{"formula": "BaZnF₄", "sg": "Cmc2₁", "case": "Zn 2p3/2 level", "xc": "HSE06", "binding energy from the valence band top [eV]": 1015.62}
{"formula": "MnSiO₃ clinopyroxene", "case": "Si 2p3/2 level", "xc": "HSE06", "binding energy from the valence band top [eV]": 100.38}
{"formula": "ordered In₀.₅Ga₀.₅As", "sg": "I4̄2d", "case": "As 3d5/2 level", "xc": "HSE06", "binding energy from the valence band top [eV]": 39.92}
{"formula": "Fe₂P₂O₇", "sg": "P1̄", "case": "P 2p level, reference: CoP, in space group 62", "xc": "r2SCAN", "binding energy from the valence band top [eV]": 134.34, "binding energy shift [eV]": 4.84, "initial state part of the shift [eV]": 2.30, "screening part of the shift [eV]": 2.55}
{"formula": "Bi2GeTe4", "sg": "R-3m", "case": "Bi 4f core level, reference: bismuth, in space group 166", "xc": "r2SCAN", "binding energy from the valence band top [eV]": 157.50, "binding energy shift [eV]": 0.50, "initial state part of the shift [eV]": 0.45, "screening part of the shift [eV]": 0.05}
{"formula": "beta-As₂Te₃", "sg": "R3̄m", "case": "As 3d level, reference: arsenic, in space group 166", "xc": "r2SCAN", "binding energy from the valence band top [eV]": 41.63, "binding energy shift [eV]": -0.07, "initial state part of the shift [eV]": 0.06, "screening part of the shift [eV]": -0.13}
{"formula": "ordered CuGaSe₁.₅S₀.₅", "sg": "C2", "case": "S 2p3/2 level", "xc": "HSE06", "binding energy from the valence band top [eV]": 161.64}
{"formula": "BN", "sg": "P6₃/mmc", "case": "B 1s level", "xc": "HSE06", "binding energy from the valence band top [eV]": 188.08}
{"formula": "MgSiAsP", "sg": "Cc", "case": "Si 2p3/2 level", "xc": "HSE06", "binding energy from the valence band top [eV]": 99.58}
{"formula": "orthorhombic SrSnO₃", "sg": "Pnma", "case": "O 1s level", "xc": "HSE06", "binding energy from the valence band top [eV]": 526.38}
{"formula": "rhombohedral Bi₂Te₃", "sg": "R3̄m", "case": "Bi 4f level, reference: bismuth, in space group 166", "xc": "r2SCAN", "binding energy from the valence band top [eV]": 157.51, "binding energy shift [eV]": 0.51, "initial state part of the shift [eV]": 0.40, "screening part of the shift [eV]": 0.11}
{"formula": "ordered GeSe₀.₈₇₅S₀.₁₂₅", "sg": "P1̄", "case": "S 2p level, reference: 2H-TaS2, in space group 194", "xc": "r2SCAN", "binding energy from the valence band top [eV]": 161.50, "binding energy shift [eV]": 0.69, "initial state part of the shift [eV]": 0.63, "screening part of the shift [eV]": 0.06}
{"formula": "ZnV₂O₄", "sg": "I4₁/a", "case": "Zn 2p level, reference: zinc, in space group 194", "xc": "r2SCAN", "binding energy from the valence band top [eV]": 1021.50, "binding energy shift [eV]": -0.30, "initial state part of the shift [eV]": -2.02, "screening part of the shift [eV]": 1.72}
{"formula": "ordered Ga₀.₇₅Al₀.₂₅P", "sg": "P4̄3m", "case": "Ga 2p3/2 level", "xc": "HSE06", "binding energy from the valence band top [eV]": 1113.39}
{"formula": "LaTiNbO₆", "sg": "C2", "case": "O 1s level", "xc": "HSE06", "binding energy from the valence band top [eV]": 526.13}
{"formula": "SrSi₂O₅", "sg": "Cmce", "case": "Sr 3d5/2 level", "xc": "HSE06", "binding energy from the valence band top [eV]": 130.08}
{"formula": "ordered W₀.₈₇₅Mo₀.₁₂₅Se₂", "sg": "P6̄m2", "case": "W 4f level, reference: tungsten, in space group 229", "xc": "r2SCAN", "binding energy from the valence band top [eV]": 31.83, "binding energy shift [eV]": 0.43, "initial state part of the shift [eV]": 0.35, "screening part of the shift [eV]": 0.08}
{"formula": "TiSi2-type RuAl₂", "case": "Al 2p3/2 level", "xc": "HSE06", "binding energy from the valence band top [eV]": 72.66}
{"formula": "ordered Ga₀.₅Al₁.₅O₃", "sg": "R3̄", "case": "Al 2p3/2 level", "xc": "HSE06", "binding energy from the valence band top [eV]": 70.90}
{"formula": "Ruddlesden-Popper Sr₂TiO₄", "case": "O 1s level", "xc": "HSE06", "binding energy from the valence band top [eV]": 526.18}
{"formula": "ordered Sn₀.₂₅Ge₀.₇₅Te", "sg": "R3m", "case": "Ge 3d level, reference: germanium, in space group 227", "xc": "r2SCAN", "binding energy from the valence band top [eV]": 30.17, "binding energy shift [eV]": 0.81, "initial state part of the shift [eV]": 0.92, "screening part of the shift [eV]": -0.11}
{"formula": "ZnCN₂", "sg": "I4̄2d", "case": "C 1s level, reference: graphite, in space group 194", "xc": "r2SCAN", "binding energy from the valence band top [eV]": 285.41, "binding energy shift [eV]": 1.01, "initial state part of the shift [eV]": -0.19, "screening part of the shift [eV]": 1.20}
{"formula": "tetragonal LaVO₄", "sg": "I4₁/amd", "case": "V 2p3/2 level", "xc": "HSE06", "binding energy from the valence band top [eV]": 513.87}
{"formula": "NaCl-type BaTe", "case": "Ba 3d5/2 level", "xc": "HSE06", "binding energy from the valence band top [eV]": 775.24}